DFT results

When NbO10VW2 (C2, monoclinic) is calculated with PET-OMat-S (machine-learned potential) (remark: doubtful: the cell and its end members may not have kept one structure), the energy of mixing from NbWO5 and VWO5 in the C2/c structure is 15.11 meV/atom.